{"formula": "InGaZnO4 (indium gallium zinc oxide)", "sg": "P2/m", "case": "complex of a gallium-on-zinc antisite and a vacancy on the oxygen sublattice, with its cations ordered, on the O site with 3 In + 1 Zn neighbours at a mean 2.12 Å, net spin 1 μB at charge +2 and 0 μB at charge +1, in a metastable form at charge +1", "xc": "r2SCAN", "remark": "one charge is never the lowest (negative U); the pair isn't bound at some charges; one vibration describes it poorly; from an extrapolated curve; such values missed their lab check", "Huang Rhys factor (charge +1, from the geometry of charge +2)": 32}
{"formula": "β-trisilicon tetranitride", "sg": "P63/m", "case": "complex of germanium incorporated on the silicon sublattice and a vacancy on the nitrogen sublattice, on the N site with 3 Si neighbours at a mean 1.73 Å, net spin 0 μB at charge +3 and 1 μB at charge +2", "xc": "r2SCAN", "remark": "one charge is never the lowest (negative U); one vibration describes it poorly; one charge would lose its carrier to a band; from an extrapolated curve; such values missed their lab check", "Huang Rhys factor (charge +3, from the geometry of charge +2)": 71}
{"formula": "monoclinic hafnium dioxide", "sg": "P21/c", "case": "silver interstitial, net spin 1 μB at charge 0 and 0 μB at charge -1", "xc": "HISS", "remark": "one charge is never the lowest (negative U); one vibration describes it poorly; such values missed their lab check", "Huang Rhys factor (charge 0, from the geometry of charge -1)": 60, "effective phonon energy (charge 0, along the 0/-1 configuration coordinate) [meV]": 23, "Huang Rhys factor (charge -1, from the geometry of charge 0)": 43, "effective phonon energy (charge -1, along the 0/-1 configuration coordinate) [meV]": 21}
{"formula": "4H-carborundum", "case": "rhodium interstitial, net spin 2 μB at charge +1 and 1 μB at charge 0, in a metastable form at charge 0", "xc": "DD-r2SCAN", "remark": "the spin is unsure; one vibration describes it poorly; such values missed their lab check", "Huang Rhys factor (charge +1, from the geometry of charge 0)": 30, "effective phonon energy (charge +1, along the +1/0 configuration coordinate) [meV]": 26, "Huang Rhys factor (charge 0, from the geometry of charge +1)": 55, "effective phonon energy (charge 0, along the +1/0 configuration coordinate) [meV]": 22, "emission width at 0 K (hole capture at charge 0) [eV]": 0.26}
{"formula": "α-quartz SiO2", "sg": "P3221", "case": "Ga on Si's site next to interstitial H, net spin 0 μB at charge 0 and 1 μB at charge -1", "xc": "r2SCAN", "remark": "it has rearranged away from the named sites; one charge is never the lowest (negative U); one vibration describes it poorly; from an extrapolated curve; such values missed their lab check", "Huang Rhys factor (charge -1, from the geometry of charge 0)": 72}
{"formula": "HfSiO4 (hafnium orthosilicate)", "sg": "I41/amd", "case": "hydrogen interstitial, net spin 1 μB at charge 0 and 0 μB at charge -1", "xc": "r2SCAN", "remark": "one charge is never the lowest (negative U); one vibration describes it poorly; such values missed their lab check", "Huang Rhys factor (charge 0, from the geometry of charge -1)": 42, "effective phonon energy (charge 0, along the 0/-1 configuration coordinate) [meV]": 39, "Huang Rhys factor (charge -1, from the geometry of charge 0)": 47, "effective phonon energy (charge -1, along the 0/-1 configuration coordinate) [meV]": 48, "emission width at 0 K (hole capture at charge -1) [eV]": 0.60}
{"formula": "diamond cubic elemental silicon", "case": "substitutional yttrium, net spin 0 μB at charge +1 and 1 μB at charge 0", "xc": "HISS", "remark": "one vibration describes it poorly; from an extrapolated curve; such values missed their lab check", "Huang Rhys factor (charge +1, from the geometry of charge 0)": 45}
{"formula": "monoclinic zirconium oxide", "sg": "P21/c", "case": "vacancy on the zirconium sublattice, net spin 0 μB at charge 0 and 1 μB at charge -1", "xc": "HISS", "remark": "a lower electronic state was found; one vibration describes it poorly; such values missed their lab check", "Huang Rhys factor (charge 0, from the geometry of charge -1)": 35, "effective phonon energy (charge 0, along the 0/-1 configuration coordinate) [meV]": 80, "effective phonon energy (charge -1, along the 0/-1 configuration coordinate) [meV]": 33}
{"formula": "rock-salt magnesia", "case": "phosphorus incorporated on the oxygen sublattice, net spin 1 μB at charge +2 and 2 μB at charge +1", "xc": "r2SCAN", "remark": "one charge is never the lowest (negative U); a lower electronic state was found; one vibration describes it poorly; such values missed their lab check", "Huang Rhys factor (charge +2, from the geometry of charge +1)": 17, "effective phonon energy (charge +2, along the +2/+1 configuration coordinate) [meV]": 62, "Huang Rhys factor (charge +1, from the geometry of charge +2)": 82, "effective phonon energy (charge +1, along the +2/+1 configuration coordinate) [meV]": 37, "emission width at 0 K (electron capture at charge +2) [eV]": 0.70}
{"formula": "wurtzite aluminium nitride", "sg": "P63mc", "case": "hydrogen interstitial, net spin 0 μB at charge +1 and 1 μB at charge 0, in a metastable form at charge +1", "xc": "DD-r2SCAN", "remark": "one charge is never the lowest (negative U); one vibration describes it poorly; from an extrapolated curve; such values missed their lab check", "Huang Rhys factor (charge 0, from the geometry of charge +1)": 36}
{"formula": "β-gallia", "sg": "C2/m", "case": "carbon interstitial, net spin 1 μB at charge +3 and 0 μB at charge +2, in a metastable form at charge +2", "xc": "r2SCAN", "remark": "one charge is never the lowest (negative U); one vibration describes it poorly; from an extrapolated curve; such values missed their lab check", "Huang Rhys factor (charge +2, from the geometry of charge +3)": 43}
{"formula": "wurtzite zinc(II) oxide", "sg": "P63mc", "case": "complex of a vacancy on the oxygen sublattice and the hydrogen interstitial, net spin 0 μB at charge +3 and 1 μB at charge +2, in a metastable form at charge +3", "xc": "DD-r2SCAN", "remark": "one charge is never the lowest (negative U); the pair isn't bound at some charges; one vibration describes it poorly; from an extrapolated curve; such values missed their lab check", "Huang Rhys factor (charge +2, from the geometry of charge +3)": 59}